DFT results

crystal, symmetry, system, method, remark, result
AlN(0001) slab in which three of every four top aluminum atoms carry NH2 and the fourth carries NH3, -, "reaction N-H* + HfCp2Me2 → N-Hf(C5H5)Me2* + CpH (HfCp2Me2 = bis(cyclopentadienyl)dimethylhafnium), supercell area of 1.00 nm²", HSE06-D3(BJ)//r2SCAN+rVV10, r2SCAN+rVV10 missed its lab check on barriers; crowded by its periodic images; the polar slab has an unscreened field, activation barrier (from the adsorbed state) 2.50 eV; transition-state energy (relative to the separated reactants) 1.76 eV
"Mo(110), with half a layer of O in threefold hollows (2×1)", -, "C atom (in C8H8O2Ru; bonded to O and Ru) of reacted tricarbonyl(1,3-cyclohexadiene)ruthenium (split into C8H8O2Ru (on Mo and O) and CO (on Mo)), coverage 0.89 per nm²", RPBE ΔSCF on r2SCAN+rVV10 geometries, "its lab check passed, but had no case like this; other products may be lower", "core-level C 1s binding energy (from the Fermi level, calibrated to one measured line) 285.68 eV"
polar Pca2₁ orthorhombic ZrO2, -, (011) thin film under +2% biaxial strain, PBEsol, not checked against measurements, mean static permittivity (at fixed strain) 28.8; static permittivity normal to the film (at fixed strain) 30.2; mean optical permittivity 5.51; static permittivity along the long axis a (at fixed strain) 24.1; static permittivity along b (at fixed strain) 31.2; static permittivity along the polar axis c (at fixed strain) 31.1
4H-SiC, -, "interstitial Co (Co_i), net spin moment: 2 μB for charge +1, 1 μB for charge 0, metastable defect configuration for charge 0", HISS, one charge is never the lowest (negative U); a lower electronic state was found; such values missed their lab check, vertical photoionization energy (electron release from charge 0) 1.97 eV; vertical emission energy if radiative (hole capture at charge 0) 1.71 eV
diamond (C), -, "substitutional Te atom (Te_C), defect charge -1, spin moment 1 μB, off-site Te configuration, n_def = 1×10²⁰ cm⁻³, scattering by free carriers excluded", PBEsol (partly with r2SCAN force constants) + T-matrix and Boltzmann transport, "the same calculation in r2SCAN missed its lab check on dopants that give free carriers; leaves out scattering by the defect's spin or reorientation; from a small supercell, whose images affect the defect strongly", lattice thermal conductivity at 300 K (free paths limited by boundaries to 20 nm) 54.6 W/(m K); lattice thermal conductivity at 300 K (free paths limited by boundaries to 100 nm) 117 W/(m K); lattice thermal conductivity at 300 K (free paths limited by boundaries to 1000 nm) 176 W/(m K)
AsH3 adsorbed on amorphous Si3N4 with 4.3 NH2 and 4.3 NH per nm², -, "coverage 0.86 per nm², intact", RPBE-D3//r2SCAN+rVV10, "not checked against measurements; one small patch, and a learned potential made the glass; the surface is metastable, as it has a lower form", adsorption energy (negative if bound) -0.38 eV
Al, "Fm-3m, No. 225", "vacancy-mediated jump of one Zr solute atom into an adjacent vacant Al site, 2.83 Å hop along (0, 0.5, 0.5) in fractional coordinates", PBEsol + a wind-force scattering model, the same calculation in r2SCAN missed its lab check, "electron-wind coefficient K, the wind's effective charge times the resistivity (negative if pushed along the electron flow) (current along the jump) -732 μΩ cm"
the reaction Co(CH2CHCH2)* → Co* + CH2CHCH2* on Co/Si-terminated CoSi(100) precovered with 8.5 SiCl per nm², -, 1.17 nm² cell, harmonic transition-state theory on optB88-vdW//rev-vdW-DF2, "the same calculation in rev-vdW-DF2 missed its lab check on clean surfaces' barriers; the layer rearranges into a higher form than its reference, and a lower one may exist; the program warned about an electronic state; an adsorbed state may be short-lived; the search may have missed a lower arrangement of the layer; a lower path may have been missed; no saddle, and the path may rise further", "log10 of the backward rate constant in s⁻¹ (300 °C, per site at unit coverages) 7.3"
a-SiO2 with 4.1 OH/nm², -, "reaction O-H* + O-SiH3* → (O)2SiH2* + H2 (later ligand exchange; following O-H* + SiH3(NiPr2) → O-SiH3* + HNiPr2; the grafted Si is bonded to one O of the surface), surface supercell of 1.45 nm²", RPBE//r2SCAN+rVV10, r2SCAN+rVV10 missed its lab check on barriers; one patch of a glass that a learned potential made, activation barrier 1.39 eV; reverse barrier (from the adsorbed products) 1.95 eV
amorphous Al2O3 with 7.2 OH per nm², -, "reaction B2H6 → B2H6* (in which its B-H bond parts), 1.11 nm² cell", rev-vdW-DF2//r2SCAN+rVV10, r2SCAN+rVV10 missed its lab check on barriers; includes a surface proton's move; one patch of a glass that a learned potential made; the slab has a lower form, activation barrier (from the adsorbed state) 0.40 eV
reaction Ru(tmm)(CO)3* → Ru(CO)3* + tmm* on Ru(0001) precovered with 3.8 NH per nm², -, "1.59 nm² cell, tmm: trimethylenemethane", rev-vdW-DF2, "this method missed its lab check on clean surfaces' barriers; the barrier may be too high, as the path starts above the reactants' lowest state; DFT didn't follow the whole path; the clean surface's value is doubtful", "energy of the transition state less that on the clean surface, both relative to the gas 0.97 eV"
Co2(CO)8 on clean CoSi2(111) with a Si-Co-Si trilayer termination, -, "molecular adsorbate, areal density 0.91 nm⁻²", r2SCAN+rVV10, "at best metastable, as a reacted form is lower in r2SCAN+rVV10", shortest bond from adsorbate Co to surface Si 2.41 Å; shortest bond from adsorbate C to surface Co 1.84 Å; shortest bond from adsorbate O to surface Si 1.78 Å; largest change in Co-C bond length on adsorption 0.181 Å; largest change in C-O bond length on adsorption 0.172 Å; largest change in Co-Co bond length on adsorption 0.119 Å
amorphous oxide with a metal composition of In:Ga:Zn = 3:1:2, -, "Zn atom (bonded to 4 O at 1.94 to 2.06 Å), sample 3, generated by quenching, no defect introduced", r2SCAN with semicore states, such values missed their lab check; a learned potential made the glass, quadrupole coupling C_Q of ⁶⁷Zn 34.2 MHz
amorphous In-Zn oxide (In:Zn = 1:3), -, "In atom (bonded to 6 O; 3.95 Å from the defect) at an O vacancy holding two H (charge +2; as one H on metal and a hydroxyl; the missing O was bonded to 1 In and 3 Zn; nearest metals Zn at 2.0 Å, Zn at 2.3 Å, Zn at 2.4 Å, In at 2.4 Å and Zn at 3.2 Å)", HSE06 on r2SCAN geometries, "such values missed their lab check, which had only other elements; a learned potential made the glass", quadrupole coupling C_Q of ¹¹⁵In -134 MHz
a-HfO2 (6.7 OH/nm²), -, "reaction O-H* + HfCp(NMe2)3 → O-Hf(C5H5)(NMe2)2* + HNMe2 (HfCp(NMe2)3 = (cyclopentadienyl)tris(dimethylamido)hafnium) at a full inhibitor layer of 1,3-dimethylimidazol-2-ylidene (bound by IMe + H* → C5H9N2*; 0.8 per nm²), A = 1.19 nm², P = 10 Pa", transition-state theory on ωB97M-V//r2SCAN+rVV10, "not checked against measurements; from a constrained structure, not a true saddle; one patch of a glass that a learned potential made; the rate leaves out the wait in a deeper state, so may be far too fast; the top may be a constrained point on the way into the layer; with estimated vibrations", Arrhenius activation energy of the reaction from the adsorbed state (250 °C) 0.42 eV; log10 of the rate constant of the reaction from the adsorbed state in s⁻¹ (250 °C) 9.1; log10 of the reverse rate constant in s⁻¹ (250 °C) -3.0; log10 of the reaction probability per collision (250 °C) -1.8
hydrogen interstitial (H_i) in amorphous Ga-Zn oxide with Ga:Zn = 1:5, -, "charge state -1, H forms a hydroxyl on an O with one Ga (1.91 Å) and two Zn neighbours (2.08, 2.18 Å), nearest other O 2.36 Å from H", r2SCAN, a learned potential made the glass; this method's wavenumbers just missed their lab check, harmonic O-H stretch wavenumber 3630 cm-1; O-H bond length 0.971 Å; Bader charge of H 0.60 e